Simulation summary

When TmPtP (P-6m2) is calculated with r²SCAN, the imaginary part of the interband dielectric function at 0.5 eV is 16, the imaginary part of the interband dielectric function at 0.75 eV is 22, the imaginary part of the interband dielectric function at 1 eV is 12, the imaginary part of the interband dielectric function at 1.25 eV is 4.2, the imaginary part of the interband dielectric function at 1.5 eV is 11 and the imaginary part of the interband dielectric function at 2 eV is 14. We ran r²SCAN on Sr4Pt2Al3 (C2/m) and found that its imaginary part of the interband dielectric function at 3 eV is 6.0 and its imaginary part of the interband dielectric function at 5 eV is 4.4. When HfZrPd2 (Amm2) is calculated with r²SCAN, the imaginary part of the interband dielectric function at 3 eV is 10 and the imaginary part of the interband dielectric function at 5 eV is 9.7. When Ca2Pd4AgGa3 (P-4m2) is calculated with r²SCAN, the imaginary part of the interband dielectric function at 0.5 eV is 104, the imaginary part of the interband dielectric function at 0.75 eV is 50, the imaginary part of the interband dielectric function at 1 eV is 36, the imaginary part of the interband dielectric function at 1.25 eV is 32, the imaginary part of the interband dielectric function at 1.5 eV is 19 and the imaginary part of the interband dielectric function at 2 eV is 13. When ScPdIn2 (Cmcm) is calculated with r²SCAN, the imaginary part of the interband dielectric function at 3 eV is 15 and the imaginary part of the interband dielectric function at 5 eV is 7.5. We ran r²SCAN on Sc3HfC2Se2 (P3m1) and found that its imaginary part of the interband dielectric function at 3 eV is 9.6 and its imaginary part of the interband dielectric function at 5 eV is 9.9. When Np2ClF6 (Immm) is calculated with r2SCAN+U, the imaginary part of the interband dielectric function at 0.5 eV is 0.02, the imaginary part of the interband dielectric function at 0.75 eV is 0.05, the imaginary part of the interband dielectric function at 1 eV is 0.12, the imaginary part of the interband dielectric function at 1.25 eV is 0.27, the imaginary part of the interband dielectric function at 1.5 eV is 0.02 and the imaginary part of the interband dielectric function at 2 eV is 0.05. We ran r²SCAN on Sc4ZrRu (P4/mmm) and found that its imaginary part of the interband dielectric function at 3 eV is 13 and its imaginary part of the interband dielectric function at 5 eV is 6.7. When CaAg4Al (Cmmm) is calculated with r²SCAN, the imaginary part of the interband dielectric function at 3 eV is 3.3 and the imaginary part of the interband dielectric function at 5 eV is 4.5. When Mg2PdSn2 (I41/amd) is calculated with r²SCAN, the imaginary part of the interband dielectric function at 3 eV is 24 and the imaginary part of the interband dielectric function at 5 eV is 6.1. We ran r²SCAN on Hf2Ni2Ir4B (I4/mmm) and found that its imaginary part of the interband dielectric function at 0.5 eV is 35, its imaginary part of the interband dielectric function at 0.75 eV is 34, its imaginary part of the interband dielectric function at 1 eV is 29, its imaginary part of the interband dielectric function at 1.25 eV is 22, its imaginary part of the interband dielectric function at 1.5 eV is 20 and its imaginary part of the interband dielectric function at 2 eV is 28. When Ni6ZnAl (P-6m2) is calculated with r²SCAN, the imaginary part of the interband dielectric function at 3 eV is 9.6 and the imaginary part of the interband dielectric function at 5 eV is 7.9. We ran r²SCAN on InCr2S4 (Fd-3m) and found that its imaginary part of the interband dielectric function at 3 eV is 3.6 and its imaginary part of the interband dielectric function at 5 eV is 7.4. We ran r²SCAN on Sc2HfAg (P4/mmm) and found that its imaginary part of the interband dielectric function at 0.5 eV is 41, its imaginary part of the interband dielectric function at 0.75 eV is 31, its imaginary part of the interband dielectric function at 1 eV is 40, its imaginary part of the interband dielectric function at 1.25 eV is 37, its imaginary part of the interband dielectric function at 1.5 eV is 23 and its imaginary part of the interband dielectric function at 2 eV is 16. We ran r²SCAN on BaNi2Sn2 (C2/m) and found that its imaginary part of the interband dielectric function at 0.5 eV is 39, its imaginary part of the interband dielectric function at 0.75 eV is 30, its imaginary part of the interband dielectric function at 1 eV is 26, its imaginary part of the interband dielectric function at 1.25 eV is 29, its imaginary part of the interband dielectric function at 1.5 eV is 23 and its imaginary part of the interband dielectric function at 2 eV is 11. When SrMg2Au2 (P4/mmm) is calculated with r²SCAN, the imaginary part of the interband dielectric function at 3 eV is 2.7 and the imaginary part of the interband dielectric function at 5 eV is 4.1. We ran r²SCAN on DyPdIn (P-62m) and found that its imaginary part of the interband dielectric function at 3 eV is 11 and its imaginary part of the interband dielectric function at 5 eV is 7.2. When Ni3Pt4B2 (C2/m) is calculated with r²SCAN, the imaginary part of the interband dielectric function at 0.5 eV is 106, the imaginary part of the interband dielectric function at 0.75 eV is 70, the imaginary part of the interband dielectric function at 1 eV is 48, the imaginary part of the interband dielectric function at 1.25 eV is 36, the imaginary part of the interband dielectric function at 1.5 eV is 30 and the imaginary part of the interband dielectric function at 2 eV is 18. When Ga4BiAs3 (P-43m) is calculated with r2SCAN+rVV10, the imaginary part of the interband dielectric function at 0.5 eV is 2.4, the imaginary part of the interband dielectric function at 0.75 eV is 2.2, the imaginary part of the interband dielectric function at 1 eV is 2.0, the imaginary part of the interband dielectric function at 1.25 eV is 2.3, the imaginary part of the interband dielectric function at 1.5 eV is 4.5 and the imaginary part of the interband dielectric function at 2 eV is 10. We ran r²SCAN on D022 titanium trialuminide (I4/mmm) and found that its imaginary part of the interband dielectric function at 3 eV is 22 and its imaginary part of the interband dielectric function at 5 eV is 21. When Hf2Cu3Ga (Fmmm) is calculated with r²SCAN, the imaginary part of the interband dielectric function at 0.5 eV is 55, the imaginary part of the interband dielectric function at 0.75 eV is 29, the imaginary part of the interband dielectric function at 1 eV is 24, the imaginary part of the interband dielectric function at 1.25 eV is 20, the imaginary part of the interband dielectric function at 1.5 eV is 18 and the imaginary part of the interband dielectric function at 2 eV is 16. When Mg2AgGa2 (P4/mbm) is calculated with r²SCAN, the imaginary part of the interband dielectric function at 3 eV is 12 and the imaginary part of the interband dielectric function at 5 eV is 3.5. We ran r²SCAN on C11b TaNi2 and found that its imaginary part of the interband dielectric function at 0.5 eV is 4.6, its imaginary part of the interband dielectric function at 0.75 eV is 17, its imaginary part of the interband dielectric function at 1 eV is 11, its imaginary part of the interband dielectric function at 1.25 eV is 11, its imaginary part of the interband dielectric function at 1.5 eV is 14 and its imaginary part of the interband dielectric function at 2 eV is 21. We ran r²SCAN on LaHgSi (Cmcm) and found that its imaginary part of the interband dielectric function at 0.5 eV is 28, its imaginary part of the interband dielectric function at 0.75 eV is 26, its imaginary part of the interband dielectric function at 1 eV is 30, its imaginary part of the interband dielectric function at 1.25 eV is 32, its imaginary part of the interband dielectric function at 1.5 eV is 28 and its imaginary part of the interband dielectric function at 2 eV is 23. When Ti3AuN (Cmcm) is calculated with r²SCAN, the imaginary part of the interband dielectric function at 0.5 eV is 48, the imaginary part of the interband dielectric function at 0.75 eV is 42, the imaginary part of the interband dielectric function at 1 eV is 37, the imaginary part of the interband dielectric function at 1.25 eV is 26, the imaginary part of the interband dielectric function at 1.5 eV is 29 and the imaginary part of the interband dielectric function at 2 eV is 23. When CaRhIn2 (Cmcm) is calculated with r²SCAN, the imaginary part of the interband dielectric function at 0.5 eV is 42, the imaginary part of the interband dielectric function at 0.75 eV is 32, the imaginary part of the interband dielectric function at 1 eV is 29, the imaginary part of the interband dielectric function at 1.25 eV is 29, the imaginary part of the interband dielectric function at 1.5 eV is 18 and the imaginary part of the interband dielectric function at 2 eV is 11. We ran r²SCAN on TmPt3 (Pm-3m) and found that its imaginary part of the interband dielectric function at 0.5 eV is 12, its imaginary part of the interband dielectric function at 0.75 eV is 17, its imaginary part of the interband dielectric function at 1 eV is 14, its imaginary part of the interband dielectric function at 1.25 eV is 23, its imaginary part of the interband dielectric function at 1.5 eV is 16 and its imaginary part of the interband dielectric function at 2 eV is 16. When La3Ir4Si4 (Immm) is calculated with r²SCAN, the imaginary part of the interband dielectric function at 3 eV is 15 and the imaginary part of the interband dielectric function at 5 eV is 8.7. When Cs2AgAu (Amm2) is calculated with r²SCAN, the imaginary part of the interband dielectric function at 3 eV is 3.7 and the imaginary part of the interband dielectric function at 5 eV is 3.2. When Mg2Au4GaSn (R-3m) is calculated with r²SCAN, the imaginary part of the interband dielectric function at 3 eV is 6.9 and the imaginary part of the interband dielectric function at 5 eV is 3.3. When Ca2Au3Ga (Fmmm) is calculated with r²SCAN, the imaginary part of the interband dielectric function at 0.5 eV is 39, the imaginary part of the interband dielectric function at 0.75 eV is 39, the imaginary part of the interband dielectric function at 1 eV is 18, the imaginary part of the interband dielectric function at 1.25 eV is 14, the imaginary part of the interband dielectric function at 1.5 eV is 17 and the imaginary part of the interband dielectric function at 2 eV is 9.9. When HfTiBiAs (P-6m2) is calculated with r²SCAN, the imaginary part of the interband dielectric function at 0.5 eV is 57, the imaginary part of the interband dielectric function at 0.75 eV is 42, the imaginary part of the interband dielectric function at 1 eV is 32, the imaginary part of the interband dielectric function at 1.25 eV is 24, the imaginary part of the interband dielectric function at 1.5 eV is 19 and the imaginary part of the interband dielectric function at 2 eV is 18.